DFT results

cristobalite-like germanium diselenide (I-42d, #122), Mg-on-Ge substitution, in the growth that favours it most, with chemical potentials relative to the elements of -3.02 eV for Mg and -0.9 eV for Ge
functional: r²SCAN+rVV10 with HSE06 band edges
remark: not checked against measurements
formation energy with Fermi level at valence band top (charge 0): 1.91 eV
formation energy with Fermi level at valence band top (charge -2): 3.74 eV
formation energy with Fermi level in mid gap: 1.37 eV

tetragonal magnesium fluoride, Cl interstitial, in the growth that favours it most, with chemical potentials relative to the elements of -1.2 eV for Cl
functional: r²SCAN with HSE06 band edges
remark: a lower state may be missing; not checked against measurements
formation energy with Fermi level at valence band top (charge +1): 2.62 eV
formation energy with Fermi level at valence band top (charge 0): 5.90 eV
formation energy with Fermi level at valence band top (charge -1): 9.15 eV
formation energy with Fermi level in mid gap: 4.42 eV

Si2ON2 (Cmc21), Pt on Si's site, in the growth that favours it most, with chemical potentials relative to the elements of -0.31 eV for Pt and -1.69 eV for Si
functional: r²SCAN with HSE06 band edges
remark: not converged with the cell's size; an unsure finite-size correction; not checked against measurements
formation energy with Fermi level at valence band top (charge -3): 19.28 eV
formation energy with Fermi level at valence band top (charge -4): 24.99 eV

boron nitride (BN) (F-43m, #216), Cu interstitial, in the growth that favours it most, with chemical potentials relative to the elements of 0 eV for Cu
functional: r²SCAN with HSE06 band edges
remark: a lower state may be missing; not checked against measurements
formation energy with Fermi level at valence band top (charge +2): 10.14 eV
formation energy with Fermi level at valence band top (charge +1): 10.54 eV
formation energy with Fermi level at valence band top (charge 0): 15.22 eV
formation energy with Fermi level in mid gap: 13.43 eV

GaAl7N8 (Cm, #8), Cl-on-N substitution, an ordered alloy, on the 4b site with 3 Al + 1 Ga neighbours at a mean 1.90 Å, with the pure elements as reservoirs
functional: hybrid DFT (HSE06)
remark: not checked against measurements
formation energy with Fermi level at valence band top (charge +1): 2.43 eV

zinc-blende GaP (F-43m), interstitial Mg, in the growth that favours it most, with chemical potentials relative to the elements of -0.67 eV for Mg
functional: r²SCAN with HSE06 band edges
remark: a lower state may be missing; the defect may not keep this charge in a larger cell; not checked against measurements
formation energy with Fermi level at valence band top (charge -1): 6.31 eV
formation energy with Fermi level at valence band top (charge -2): 9.22 eV

GeSi3 (P-4m2), interstitial Ta, an ordered alloy, in the growth that favours it most, with chemical potentials relative to the elements of -1.38 eV for Ta
functional: r²SCAN with HSE06 band edges
remark: a lower state may be missing; the defect may not keep this charge in a larger cell; not checked against measurements
formation energy with Fermi level at valence band top (charge -2): 7.21 eV

zinc-blende GeSi (F-43m), C on Si's site, in the growth that favours it most, with chemical potentials relative to the elements of -0.59 eV for C and 0 eV for Si
functional: r²SCAN with HSE06 band edges
remark: the defect may not keep this charge in a larger cell; not checked against measurements
formation energy with Fermi level at valence band top (charge -1): 4.36 eV
formation energy with Fermi level at valence band top (charge -2): 6.10 eV

HZO (HfZrO4) (P-1, #2), Y-on-Hf substitution, an ordered alloy, in the growth that favours it most, with chemical potentials relative to the elements of -8.3 eV for Y and -9.21 eV for Hf
functional: r²SCAN with HSE06 band edges + a polaron self-interaction correction
remark: not checked against measurements
formation energy with Fermi level at valence band top (charge 0): 2.02 eV

sapphire (aluminum oxide), H interstitial, in the growth that favours it most, with chemical potentials relative to the elements of -0.71 eV for H
functional: r²SCAN with HSE06 band edges
remark: not checked against measurements
formation energy with Fermi level at valence band top (charge +1): -1.58 eV
formation energy with Fermi level at valence band top (charge 0): 4.34 eV
formation energy with Fermi level at valence band top (charge -1): 9.43 eV
formation energy with Fermi level in mid gap: 2.48 eV

zinc-blende indium arsenide, Cr interstitial, in the growth that favours it most, with chemical potentials relative to the elements of -0.08 eV for Cr
functional: r²SCAN+rVV10 with HSE06 band edges
remark: a lower state may be missing; not checked against measurements
formation energy with Fermi level at valence band top (charge +2): 0.74 eV
formation energy with Fermi level at valence band top (charge +1): 0.80 eV
formation energy with Fermi level in mid gap: 1.01 eV

C (Fd-3m), interstitial Cl, in the growth that favours it most, with chemical potentials relative to the elements of -1.2 eV for Cl
functional: r²SCAN with HSE06 band edges
remark: a lower state may be missing; not checked against measurements
formation energy with Fermi level at valence band top (charge +1): 21.15 eV
formation energy with Fermi level at valence band top (charge 0): 23.04 eV
formation energy with Fermi level at valence band top (charge -1): 26.18 eV
formation energy with Fermi level in mid gap: 23.04 eV